Computed values

We ran DD-PBE0 + transition-state theory with r²SCAN prefactors on interstitial H in amorphous In-Ga-Zn-O with an In:Ga:Zn atomic ratio of 1:2:1 (171-atom model no. 4) (remark: a learned potential made the glass; the activation energy is too high, to judge by measurements) and found that its defect diffusivity at 100 °C in charge state +1, as log10(D in cm²/s) is -20.1, its defect diffusivity at 200 °C in charge state +1, as log10(D in cm²/s) is -16.2, its defect diffusivity at 300 °C in charge state +1, as log10(D in cm²/s) is -13.6 and its defect diffusivity at 400 °C in charge state +1, as log10(D in cm²/s) is -11.9.

We ran HSE06 (relaxed in HSE06) + transition-state theory with r²SCAN prefactors on oxygen vacancy in amorphous In–Zn–O (In:Zn = 1:2) (156-atom model no. 3) (remark: a learned potential made the glass; not checked against measurements) and found that its defect diffusivity at 100 °C in charge state +2, as log10(D in cm²/s) is -19.2, its defect diffusivity at 200 °C in charge state +2, as log10(D in cm²/s) is -15.6, its defect diffusivity at 300 °C in charge state +2, as log10(D in cm²/s) is -13.2 and its defect diffusivity at 400 °C in charge state +2, as log10(D in cm²/s) is -11.5.

We ran HISS + transition-state theory with r²SCAN prefactors on interstitial H in amorphous In-Ga-Zn-O with an In:Ga:Zn atomic ratio of 1:3:6 (154-atom model no. 6) (remark: a learned potential made the glass; the activation energy is too high, to judge by measurements) and found that its defect diffusivity at 100 °C in charge state +1, as log10(D in cm²/s) is -15.4, its defect diffusivity at 200 °C in charge state +1, as log10(D in cm²/s) is -12.3, its defect diffusivity at 300 °C in charge state +1, as log10(D in cm²/s) is -10.3 and its defect diffusivity at 400 °C in charge state +1, as log10(D in cm²/s) is -8.9.

When V_O defect in amorphous In-Ga-Zn oxide, In/Ga/Zn = 1/1/2 (162-atom model no. 8) is calculated with DD-PBE0 + transition-state theory with r²SCAN prefactors (remark: a learned potential made the glass; not checked against measurements; corrected for the glass's own relaxation), the defect diffusivity at 100 °C in charge state +2, as log10(D in cm²/s) is -16.4, the defect diffusivity at 200 °C in charge state +2, as log10(D in cm²/s) is -13.3, the defect diffusivity at 300 °C in charge state +2, as log10(D in cm²/s) is -11.3 and the defect diffusivity at 400 °C in charge state +2, as log10(D in cm²/s) is -10.0.

When H interstitial in amorphous Ga-Zn-O (Ga:Zn = 1:2) (156-atom model no. 4) is calculated with r²SCAN + transition-state theory (remark: a learned potential made the glass; the activation energy is too high, to judge by measurements), the defect diffusivity at 100 °C in charge state +1, as log10(D in cm²/s) is -18.2, the defect diffusivity at 200 °C in charge state +1, as log10(D in cm²/s) is -14.6, the defect diffusivity at 300 °C in charge state +1, as log10(D in cm²/s) is -12.3 and the defect diffusivity at 400 °C in charge state +1, as log10(D in cm²/s) is -10.6.

We ran HSE06 (relaxed in HSE06) + transition-state theory with r²SCAN prefactors on V_O defect in amorphous In-Ga-Zn oxide, In/Ga/Zn = 5/1/6 (162-atom model no. 1) (remark: a learned potential made the glass; not checked against measurements; the highest saddle's energy is only estimated) and found that its defect diffusivity at 100 °C in charge state +2, as log10(D in cm²/s) is -17.6, its defect diffusivity at 200 °C in charge state +2, as log10(D in cm²/s) is -14.1, its defect diffusivity at 300 °C in charge state +2, as log10(D in cm²/s) is -11.9 and its defect diffusivity at 400 °C in charge state +2, as log10(D in cm²/s) is -10.3.

When interstitial H in amorphous In-Ga-Zn oxide (In:Ga:Zn = 2:1:1) (mean over samples) is calculated with DD-PBE0 + transition-state theory with r²SCAN prefactors (remark: a learned potential made the glass; the activation energy is too high, to judge by measurements), the defect diffusivity at 100 °C in charge state +1, as log10(D in cm²/s) is -18.8, the defect diffusivity at 200 °C in charge state +1, as log10(D in cm²/s) is -15.1, the defect diffusivity at 300 °C in charge state +1, as log10(D in cm²/s) is -12.7 and the defect diffusivity at 400 °C in charge state +1, as log10(D in cm²/s) is -11.0.

We ran DD-PBE0 + transition-state theory with r²SCAN prefactors on oxygen vacancy (V_O) in a-InGaZnO4 (168-atom model no. 8) (remark: a learned potential made the glass; not checked against measurements; corrected for the glass's own relaxation; a lower path may be missing) and found that its log10 of the defect diffusion coefficient in cm²/s at 100 °C, with the Fermi level at the CBM and trapping at charge 0 is -28.8, its log10 of the defect diffusion coefficient in cm²/s at 200 °C, with the Fermi level at the CBM and trapping at charge 0 is -22.8, its log10 of the defect diffusion coefficient in cm²/s at 300 °C, with the Fermi level at the CBM and trapping at charge 0 is -19.0 and its log10 of the defect diffusion coefficient in cm²/s at 400 °C, with the Fermi level at the CBM and trapping at charge 0 is -16.3.

When oxygen vacancy in amorphous Ga–Zn–O (Ga:Zn = 2:1) (168-atom model no. 7) is calculated with DD-PBE0 + transition-state theory with r²SCAN prefactors (remark: a learned potential made the glass; not checked against measurements; corrected for the glass's own relaxation), the log10 of the defect diffusion coefficient in cm²/s at 100 °C, with the Fermi level at the CBM and trapping at charge 0 is -40.7, the log10 of the defect diffusion coefficient in cm²/s at 200 °C, with the Fermi level at the CBM and trapping at charge 0 is -32.4, the log10 of the defect diffusion coefficient in cm²/s at 300 °C, with the Fermi level at the CBM and trapping at charge 0 is -27.0 and the log10 of the defect diffusion coefficient in cm²/s at 400 °C, with the Fermi level at the CBM and trapping at charge 0 is -23.2.

We ran r²SCAN + transition-state theory on an O vacancy in amorphous In-Zn oxide (In:Zn = 2:1) (mean over samples) (remark: a learned potential made the glass; not checked against measurements) and found that its defect diffusivity at 100 °C in charge state +2, as log10(D in cm²/s) is -15.6, its defect diffusivity at 200 °C in charge state +2, as log10(D in cm²/s) is -12.4, its defect diffusivity at 300 °C in charge state +2, as log10(D in cm²/s) is -10.4 and its defect diffusivity at 400 °C in charge state +2, as log10(D in cm²/s) is -9.0.

We ran DD-PBE0 + transition-state theory with r²SCAN prefactors on V_O defect in amorphous In-Ga-Zn oxide, In/Ga/Zn = 2/1/3 (162-atom model no. 5) (remark: a learned potential made the glass; not checked against measurements) and found that its defect diffusivity at 100 °C in charge state +2, as log10(D in cm²/s) is -20.9, its defect diffusivity at 200 °C in charge state +2, as log10(D in cm²/s) is -17.0, its defect diffusivity at 300 °C in charge state +2, as log10(D in cm²/s) is -14.5 and its defect diffusivity at 400 °C in charge state +2, as log10(D in cm²/s) is -12.6.

We ran r²SCAN + transition-state theory on interstitial H in amorphous In-Ga-Zn-O with an In:Ga:Zn atomic ratio of 1:3:2 (168-atom model no. 3) (remark: a learned potential made the glass; the activation energy is too high, to judge by measurements) and found that its defect diffusivity at 100 °C in charge state +1, as log10(D in cm²/s) is -23.6, its defect diffusivity at 200 °C in charge state +1, as log10(D in cm²/s) is -19.0, its defect diffusivity at 300 °C in charge state +1, as log10(D in cm²/s) is -15.9 and its defect diffusivity at 400 °C in charge state +1, as log10(D in cm²/s) is -13.8.

When an O vacancy in amorphous Ga-Zn oxide (Ga:Zn = 5:1) (174-atom sample no. 3) is calculated with DD-PBE0 + transition-state theory with r²SCAN prefactors (remark: a learned potential made the glass; not checked against measurements; corrected for the glass's own relaxation), the log10 of the defect diffusion coefficient in cm²/s at 100 °C, with the Fermi level at the CBM and trapping at charge 0 is -43.3, the log10 of the defect diffusion coefficient in cm²/s at 200 °C, with the Fermi level at the CBM and trapping at charge 0 is -34.1, the log10 of the defect diffusion coefficient in cm²/s at 300 °C, with the Fermi level at the CBM and trapping at charge 0 is -28.1 and the log10 of the defect diffusion coefficient in cm²/s at 400 °C, with the Fermi level at the CBM and trapping at charge 0 is -23.8.

We ran HISS + transition-state theory with r²SCAN prefactors on an O vacancy in amorphous In-Ga-Zn oxide (In:Ga:Zn = 3:1:1) (mean over samples) (remark: a learned potential made the glass; not checked against measurements) and found that its defect diffusivity at 100 °C in charge state +2, as log10(D in cm²/s) is -21.3, its defect diffusivity at 200 °C in charge state +2, as log10(D in cm²/s) is -17.0, its defect diffusivity at 300 °C in charge state +2, as log10(D in cm²/s) is -14.2 and its defect diffusivity at 400 °C in charge state +2, as log10(D in cm²/s) is -12.3.

We ran HSE06 + transition-state theory with r²SCAN prefactors on oxygen vacancy in amorphous In–Ga–O (In:Ga = 1:1) (180-atom model no. 5) (remark: a learned potential made the glass; not checked against measurements) and found that its log10 of the defect diffusion coefficient in cm²/s at 100 °C, with the Fermi level at the CBM and trapping at charge 0 is -14.5, its log10 of the defect diffusion coefficient in cm²/s at 200 °C, with the Fermi level at the CBM and trapping at charge 0 is -11.9, its log10 of the defect diffusion coefficient in cm²/s at 300 °C, with the Fermi level at the CBM and trapping at charge 0 is -10.1 and its log10 of the defect diffusion coefficient in cm²/s at 400 °C, with the Fermi level at the CBM and trapping at charge 0 is -8.9.

We ran DD-PBE0 + transition-state theory with r²SCAN prefactors on oxygen vacancy in amorphous Ga–Zn–O (Ga:Zn = 1:1) (162-atom model no. 3) (remark: a learned potential made the glass; not checked against measurements) and found that its log10 of the defect diffusion coefficient in cm²/s at 100 °C, with the Fermi level at the CBM and trapping at charge 0 is -40.6, its log10 of the defect diffusion coefficient in cm²/s at 200 °C, with the Fermi level at the CBM and trapping at charge 0 is -31.8, its log10 of the defect diffusion coefficient in cm²/s at 300 °C, with the Fermi level at the CBM and trapping at charge 0 is -26.1 and its log10 of the defect diffusion coefficient in cm²/s at 400 °C, with the Fermi level at the CBM and trapping at charge 0 is -22.1.

We ran HISS + transition-state theory with r²SCAN prefactors on H interstitial in amorphous In-Zn-O (In:Zn = 1:5) (150-atom model no. 4) (remark: a learned potential made the glass; the activation energy is too high, to judge by measurements) and found that its defect diffusivity at 100 °C in charge state +1, as log10(D in cm²/s) is -17.5, its defect diffusivity at 200 °C in charge state +1, as log10(D in cm²/s) is -14.3, its defect diffusivity at 300 °C in charge state +1, as log10(D in cm²/s) is -12.3 and its defect diffusivity at 400 °C in charge state +1, as log10(D in cm²/s) is -10.9.

We ran HSE06 + transition-state theory with r²SCAN prefactors on V_O defect in amorphous In-Ga-Zn oxide, In/Ga/Zn = 3/1/2 (168-atom model no. 2) (remark: a learned potential made the glass; not checked against measurements) and found that its log10 of the defect diffusion coefficient in cm²/s at 100 °C, with the Fermi level at the CBM and trapping at charge 0 is -21.5, its log10 of the defect diffusion coefficient in cm²/s at 200 °C, with the Fermi level at the CBM and trapping at charge 0 is -17.3, its log10 of the defect diffusion coefficient in cm²/s at 300 °C, with the Fermi level at the CBM and trapping at charge 0 is -14.7 and its log10 of the defect diffusion coefficient in cm²/s at 400 °C, with the Fermi level at the CBM and trapping at charge 0 is -12.8.

We ran r²SCAN + transition-state theory on H interstitial in amorphous In-Zn-O (In:Zn = 1:1) (162-atom model no. 7) (remark: a learned potential made the glass; the activation energy is too high, to judge by measurements) and found that its defect diffusivity at 100 °C in charge state +1, as log10(D in cm²/s) is -16.7, its defect diffusivity at 200 °C in charge state +1, as log10(D in cm²/s) is -13.4, its defect diffusivity at 300 °C in charge state +1, as log10(D in cm²/s) is -11.3 and its defect diffusivity at 400 °C in charge state +1, as log10(D in cm²/s) is -9.9.

We ran DD-PBE0 + transition-state theory with r²SCAN prefactors on interstitial H in amorphous In-Ga-Zn-O with an In:Ga:Zn atomic ratio of 10:1:1 (177-atom model no. 1) (remark: a learned potential made the glass; the activation energy is too high, to judge by measurements; the highest saddle's energy is only estimated) and found that its defect diffusivity at 100 °C in charge state +1, as log10(D in cm²/s) is -23.6, its defect diffusivity at 200 °C in charge state +1, as log10(D in cm²/s) is -18.8, its defect diffusivity at 300 °C in charge state +1, as log10(D in cm²/s) is -15.6 and its defect diffusivity at 400 °C in charge state +1, as log10(D in cm²/s) is -13.3.

We ran HSE06 + transition-state theory with r²SCAN prefactors on interstitial H in amorphous In-Ga-Zn oxide (In:Ga:Zn = 1:1:4) (156-atom sample no. 4) (remark: a learned potential made the glass; the activation energy is too high, to judge by measurements) and found that its log10 of the defect diffusion coefficient in cm²/s at 100 °C, with the Fermi level at the CBM and trapping at charge -1 is -15.5, its log10 of the defect diffusion coefficient in cm²/s at 200 °C, with the Fermi level at the CBM and trapping at charge -1 is -12.5, its log10 of the defect diffusion coefficient in cm²/s at 300 °C, with the Fermi level at the CBM and trapping at charge -1 is -10.6 and its log10 of the defect diffusion coefficient in cm²/s at 400 °C, with the Fermi level at the CBM and trapping at charge -1 is -9.3.

We ran HISS + transition-state theory with r²SCAN prefactors on V_O defect in amorphous In-Ga-Zn oxide, In/Ga/Zn = 2/1/2 (average of all samples) (remark: a learned potential made the glass; not checked against measurements) and found that its log10 of the defect diffusion coefficient in cm²/s at 100 °C, with the Fermi level at the CBM and trapping at charge 0 is -24.0, its log10 of the defect diffusion coefficient in cm²/s at 200 °C, with the Fermi level at the CBM and trapping at charge 0 is -19.1, its log10 of the defect diffusion coefficient in cm²/s at 300 °C, with the Fermi level at the CBM and trapping at charge 0 is -16.0 and its log10 of the defect diffusion coefficient in cm²/s at 400 °C, with the Fermi level at the CBM and trapping at charge 0 is -13.8.

When interstitial H in amorphous In-Ga-Zn-O with an In:Ga:Zn atomic ratio of 1:4:1 (174-atom model no. 5) is calculated with r²SCAN + transition-state theory (remark: a learned potential made the glass; the activation energy is too high, to judge by measurements), the defect diffusivity at 100 °C in charge state +1, as log10(D in cm²/s) is -21.2, the defect diffusivity at 200 °C in charge state +1, as log10(D in cm²/s) is -16.8, the defect diffusivity at 300 °C in charge state +1, as log10(D in cm²/s) is -14.0 and the defect diffusivity at 400 °C in charge state +1, as log10(D in cm²/s) is -12.0.

We ran HSE06 + transition-state theory with r²SCAN prefactors on H interstitial defect in amorphous Ga2O3 (180-atom model no. 2) (remark: a learned potential made the glass; the activation energy is too high, to judge by measurements) and found that its defect diffusivity at 100 °C in charge state +1, as log10(D in cm²/s) is -17.8, its defect diffusivity at 200 °C in charge state +1, as log10(D in cm²/s) is -14.3, its defect diffusivity at 300 °C in charge state +1, as log10(D in cm²/s) is -12.0 and its defect diffusivity at 400 °C in charge state +1, as log10(D in cm²/s) is -10.4.